Simulation summary

r2SCAN meta-GGA run on orthorhombic CuCrVS4 (space group Imma) finished: bulk modulus B_0 = 99 GPa